DFT results

compound, space group, case, theory, Eb of one added Ni atom [eV], partial atomic volume of a single added Ni atom [Å³], change in total magnetic moment of the cell on adding one Ni atom [Bohr magnetons]
GeSiS4, I-4, interstitial Ni, r²SCAN, -0.90, -22.1, 0.00
ScWN3, R3c, nickel at an interstitial site (Ni_i), r²SCAN, -1.57, 12.0, 0.00
Ba2FeUO6, Fm-3m, nickel at an interstitial site (Ni_i), r2SCAN+U, -3.04, 16.6, 0.00
Pd3Sn4, C2/m, nickel at an interstitial site (Ni_i), r²SCAN, 0.19, 5.5, 0.00
Hf2Te3, R-3, interstitial Ni, r2SCAN+rVV10, -0.08, 7.3, 0.00
HfNbO4, I4_1md, nickel at an interstitial site (Ni_i), r²SCAN, -2.51, 6.2, 0.00
YTa2N4, Cmcm, nickel at an interstitial site (Ni_i), r²SCAN, -1.21, 7.2, 0.00
GaGe2Sb, I-42d, nickel at an interstitial site (Ni_i), r2SCAN+rVV10, -1.17, 5.5, 0.00
HfTi5C4, C2/m, nickel at an interstitial site (Ni_i), r²SCAN, -1.35, 9.0, 0.00
Ta2NbC2, C2/c, interstitial Ni, r²SCAN, -2.03, 12.0, 0.00
Cd2ZnTe2Se, Cmc2_1, nickel at an interstitial site (Ni_i), r2SCAN+rVV10, -1.77, 4.6, 0.00
V4GaC3, P6_3/mmc, nickel at an interstitial site (Ni_i), r²SCAN, -1.42, 9.3, 0.00